According to r²SCAN, La8 Ru1 Sn2 (space group C2/m, no. 12) has a ħω_p (intraband, unscreened) of 2.29 eV, a lowest unscreened intraband plasma energy over electric-field directions of 1.85 eV, a lowest plasmon frequency of 11.19 eV, a Q_LSP (−ε′/ε″) at 633 nm of 0.03, a percentage of solar radiation absorbed by an opaque slab of 41 % and a daylight transmittance of a 10 nm film of 22 %.
According to r²SCAN, Mg2Ni2In3 (space group C2/m) has a ħω_p (intraband, unscreened) of 5.16 eV, a lowest unscreened intraband plasma energy over electric-field directions of 4.06 eV, a lowest plasmon frequency of 12.58 eV, a Q_LSP (−ε′/ε″) at 633 nm of 0.22, a percentage of solar radiation absorbed by an opaque slab of 37 % and a daylight transmittance of a 10 nm film of 22 %.
According to r²SCAN, Ga1 Pt2 Si1 (space group Pmmn, no. 59) has a ħω_p (intraband, unscreened) of 7.21 eV, a lowest unscreened intraband plasma energy over electric-field directions of 5.78 eV, a lowest plasmon frequency of 18.15 eV, a Q_LSP (−ε′/ε″) at 633 nm of 0.59, a percentage of solar radiation absorbed by an opaque slab of 34 % and a daylight transmittance of a 10 nm film of 35 %.
According to r²SCAN, LaNiCu2 (space group R3m) has a ħω_p (intraband, unscreened) of 3.77 eV, a lowest unscreened intraband plasma energy over electric-field directions of 2.58 eV, a lowest plasmon frequency of 8.92 eV, a Q_LSP (−ε′/ε″) at 633 nm of 0.33, a percentage of solar radiation absorbed by an opaque slab of 38 % and a daylight transmittance of a 10 nm film of 28 %.
According to r²SCAN, As1 C1 Ti2 (space group R3m, no. 160) has a ħω_p (intraband, unscreened) of 4.52 eV, a lowest unscreened intraband plasma energy over electric-field directions of 4.32 eV, a lowest plasmon frequency of 19.78 eV, a percentage of solar radiation absorbed by an opaque slab of 47 %, a daylight transmittance of a 10 nm film of 26 % and an energy width ΔE of the hyperbolic window of 0.00 eV.
According to r²SCAN, Ag2 Ca1 La1 (space group P4/mmm, no. 123) has a ħω_p (intraband, unscreened) of 4.53 eV, a lowest unscreened intraband plasma energy over electric-field directions of 3.94 eV, a lowest plasmon frequency of 10.30 eV, a Q_LSP (−ε′/ε″) at 633 nm of 0.64, a percentage of solar radiation absorbed by an opaque slab of 38 % and a daylight transmittance of a 10 nm film of 45 %.
At the r²SCAN level, Ag2 Bi1 Ga2 (space group I4/mmm, no. 139) shows a ħω_p (intraband, unscreened) of 7.68 eV, a lowest unscreened intraband plasma energy over electric-field directions of 5.87 eV, a lowest plasmon frequency of 11.43 eV, a Q_LSP (−ε′/ε″) at 633 nm of 0.83, a percentage of solar radiation absorbed by an opaque slab of 23 % and a daylight transmittance of a 10 nm film of 16 %.
According to r²SCAN, Ag1 Ba3 Bi2 O9 (space group P3̄m1, no. 164) has a ħω_p (intraband, unscreened) of 2.52 eV, a lowest unscreened intraband plasma energy over electric-field directions of 1.99 eV, a percentage of solar radiation absorbed by an opaque slab of 64 %, a daylight transmittance of a 10 nm film of 61 %, an energy width ΔE of the hyperbolic window of 0.26 eV and a mean interband ε″ (800–2500 nm) of 10.
According to r²SCAN, Ba6 In1 Zn5 (space group Cmmm, no. 65) has a ħω_p (intraband, unscreened) of 3.64 eV, a lowest unscreened intraband plasma energy over electric-field directions of 3.29 eV, a lowest plasmon frequency of 3.58 eV, a width of the transparent window on the high-energy side of the plasmon of 0.00 eV, a Q_LSP (−ε′/ε″) at 633 nm of 0.38 and a percentage of solar radiation absorbed by an opaque slab of 35 %.
At the r²SCAN level, In5 Y3 (space group Cmmm, no. 65) shows a ħω_p (intraband, unscreened) of 3.91 eV, a lowest unscreened intraband plasma energy over electric-field directions of 3.82 eV, a lowest plasmon frequency of 12.31 eV, a Q_LSP (−ε′/ε″) at 633 nm of 0.14, a percentage of solar radiation absorbed by an opaque slab of 37 % and a daylight transmittance of a 10 nm film of 21 %.
At the r²SCAN level, Ni2 Te3 (space group R3̄c, no. 167) shows a ħω_p (intraband, unscreened) of 4.10 eV, a lowest unscreened intraband plasma energy over electric-field directions of 3.91 eV, a lowest plasmon frequency of 18.25 eV, a Q_LSP (−ε′/ε″) at 633 nm of 0.57, a percentage of solar radiation absorbed by an opaque slab of 35 % and a daylight transmittance of a 10 nm film of 26 %.
According to r²SCAN, C2 Nb1 P2 Ti3 (space group P3m1, no. 156) has a ħω_p (intraband, unscreened) of 3.13 eV, a lowest unscreened intraband plasma energy over electric-field directions of 2.64 eV, a lowest plasmon frequency of 21.22 eV, a percentage of solar radiation absorbed by an opaque slab of 47 %, a daylight transmittance of a 10 nm film of 24 % and an energy width ΔE of the hyperbolic window of 0.00 eV.
At the r²SCAN level, Ca1 Zn4 (space group I4/mmm, no. 139) shows a ħω_p (intraband, unscreened) of 7.38 eV, a lowest unscreened intraband plasma energy over electric-field directions of 7.02 eV, a lowest plasmon frequency of 11.19 eV, a Q_LSP (−ε′/ε″) at 633 nm of 1.4, a percentage of solar radiation absorbed by an opaque slab of 22 % and a daylight transmittance of a 10 nm film of 35 %.
According to r²SCAN, Hf1 In1 Ir1 Ni1 (space group F4̄3m, no. 216) has a ħω_p (intraband, unscreened) of 1.84 eV, a lowest plasmon frequency of 14.11 eV, a percentage of solar radiation absorbed by an opaque slab of 48 %, a daylight transmittance of a 10 nm film of 36 % and a mean interband ε″ (800–2500 nm) of 53.
At the r²SCAN level, Ca8 Rh2 Sn1 (space group C2/m, no. 12) shows a ħω_p (intraband, unscreened) of 2.20 eV, a lowest unscreened intraband plasma energy over electric-field directions of 1.90 eV, a lowest plasmon frequency of 9.67 eV, a Q_LSP (−ε′/ε″) at 633 nm of 0.20, a percentage of solar radiation absorbed by an opaque slab of 47 % and a daylight transmittance of a 10 nm film of 38 %.
According to r²SCAN, Rh3 Sr2 Zn1 (space group R3̄m, no. 166) has a ħω_p (intraband, unscreened) of 3.13 eV, a lowest unscreened intraband plasma energy over electric-field directions of 1.97 eV, a lowest plasmon frequency of 7.04 eV, a Q_LSP (−ε′/ε″) at 633 nm of 0.22, a percentage of solar radiation absorbed by an opaque slab of 39 % and a daylight transmittance of a 10 nm film of 26 %.
At the r²SCAN level, Rh3Pd (space group P4/mmm) shows a ħω_p (intraband, unscreened) of 7.32 eV, a lowest unscreened intraband plasma energy over electric-field directions of 6.74 eV, a lowest plasmon frequency of 8.65 eV, a Q_LSP (−ε′/ε″) at 633 nm of 1.2, a percentage of solar radiation absorbed by an opaque slab of 16 % and a daylight transmittance of a 10 nm film of 12 %.
At the r²SCAN level, B2 Co1 Mn1 (space group Amm2, no. 38) shows a ħω_p (intraband, unscreened) of 4.75 eV, a lowest unscreened intraband plasma energy over electric-field directions of 4.12 eV, a lowest plasmon frequency of 8.91 eV, a percentage of solar radiation absorbed by an opaque slab of 45 %, a daylight transmittance of a 10 nm film of 23 % and an energy width ΔE of the hyperbolic window of 0.00 eV.
At the r²SCAN level, Au1 Ba1 Pd1 (space group P6̄m2, no. 187) shows a ħω_p (intraband, unscreened) of 4.03 eV, a lowest unscreened intraband plasma energy over electric-field directions of 2.57 eV, a lowest plasmon frequency of 20.05 eV, an interband absorption onset energy of 0.55 eV, a percentage of solar radiation absorbed by an opaque slab of 57 % and a daylight transmittance of a 10 nm film of 39 %.
According to r²SCAN, La1 Rh1 Y1 (space group P2₁/c, no. 14) has a ħω_p (intraband, unscreened) of 2.29 eV, a lowest unscreened intraband plasma energy over electric-field directions of 2.02 eV, a lowest plasmon frequency of 11.01 eV, a Q_LSP (−ε′/ε″) at 633 nm of 0.21, a percentage of solar radiation absorbed by an opaque slab of 46 % and a daylight transmittance of a 10 nm film of 35 %.
At the r²SCAN level, As1 Co4 Mn3 (space group I4/mmm, no. 139) shows a ħω_p (intraband, unscreened) of 3.09 eV, a lowest plasmon frequency of 17.20 eV, a percentage of solar radiation absorbed by an opaque slab of 48 %, a daylight transmittance of a 10 nm film of 20 %, an energy width ΔE of the hyperbolic window of 0.00 eV and a mean interband ε″ (800–2500 nm) of 26.
According to r²SCAN, Tb3Ni6Al2 (space group Im-3m) has a ħω_p (intraband, unscreened) of 2.27 eV, a lowest plasmon frequency of 14.03 eV, a Q_LSP (−ε′/ε″) at 633 nm of 0.49, a percentage of solar radiation absorbed by an opaque slab of 39 %, a daylight transmittance of a 10 nm film of 22 % and a mean interband ε″ (800–2500 nm) of 45.
At the r²SCAN level, Mg8Zn (space group I4/mmm) shows a ħω_p (intraband, unscreened) of 7.77 eV, a lowest unscreened intraband plasma energy over electric-field directions of 7.66 eV, a lowest plasmon frequency of 11.06 eV, a Q_LSP (−ε′/ε″) at 633 nm of 3.5, a percentage of solar radiation absorbed by an opaque slab of 9 % and a daylight transmittance of a 10 nm film of 23 %.
At the r²SCAN level, Bi2 Mg6 Pd1 (space group P6̄2m, no. 189) shows a ħω_p (intraband, unscreened) of 4.35 eV, a lowest unscreened intraband plasma energy over electric-field directions of 3.55 eV, a lowest plasmon frequency of 12.60 eV, a percentage of solar radiation absorbed by an opaque slab of 43 %, a daylight transmittance of a 10 nm film of 18 % and an energy width ΔE of the hyperbolic window of 0.00 eV.